At the PBEsol level, ZrV3Co2 in Fmm2 (remark: doubtful: the cell and its end members may not have kept one structure) shows an excess enthalpy over a mechanical mixture of I4/mcm V₂Co and I4/mcm Zr₂Co of 79.28 meV/atom.